- GaAl4N2P3 [No. 119]: HSE06 cell volume per atom 15.7 Å3/atom
- ordered Ge0.625Si0.375 [No. 6]: MACE-MPA-0 (machine-learned potential) cell volume per atom 22.2 Å3/atom
- Ba4Au2AsP [P2/m]: PBEsol (remark: doubtful) electron effective mass m* 0.24 m_e
- Ba2Br5 [Ibam]: PBEsol bulk elastic modulus 30 GPa
- CsLi2Cl2I [P21/m]: r2SCAN cell volume per atom 31.7 Å3/atom
- Sr3MgN [No. 221]: PBEsol ΔEf -0.34 eV/atom
- Tl2Ga3P3S3 [No. 6]: optB88-vdW (remark: doubtful: the gap is so narrow that the bands may be inverted) direction-averaged hole mass mh (harmonic mean) 0.574 m_e
- CsRbLu2O4 [P-6m2]: r2SCAN electron effective mass m* 0.51 m_e
- SrPt5 [P6/mmm], +1.2% biaxial strain in the (10-10) plane: HSE06 lowest q = 0 optical phonon frequency ν_opt (minus sign if imaginary) 59.05 cm-1
- Ir2RhAl3 [No. 65], +1% biaxial strain in the (001) plane: LDA density of states within about 0.2 eV of the Fermi energy 0.364 states/eV per atom
- CaZn2H3O3F3 [No. 8]: PBEsol ΔEf -2.01 eV/atom
- ordered LaP0.5Sb0.5 [No. 123]: PBEsol cell volume per atom 30.3 Å3/atom
- PdIn2 [Fm-3m]: PBEsol bulk elastic modulus 91 GPa
- BaLaTe2 [No. 166], -1% biaxial strain in the (0001) plane: r2SCAN unit cell dimension a 4.681 Å, c 24.02 Å, mass per unit volume 5.807 g cm⁻³, ⟨dNN⟩ 3.319 Å, min. La–1NN distance 3.272 Å, maximum distance from La to its first-shell neighbors 3.272 Å
- ordered Sn0.2Ge0.1Si0.7 [No. 160]: MACE-MPA-0 (machine-learned potential) ΔEf 0.11 eV/atom
- LiZnSH [R-3m]: HSE06 calculated band gap Eg 3.73 eV